First-principles data

HSE06+D3 gives SbTe2F6 (P-1) a computed bandgap of 1.2 eV.

r²SCANh gives InB15As8P8 (C2) a volume per atom of 13 Å3/atom.

DFT (r2SCAN) gives Mn4Co4GeSi3 (Pm) (remark: 28% if the elements aren't told apart) a largest {hkl} Wulff area fraction of 15 %.

Experimentally, LaNi2 (phase not stated) has a formation enthalpy of -59.9 kJ/mol. DFT (r2SCAN) predicts that C15 LaNi2 has a formation enthalpy of -0.3 eV atom⁻¹.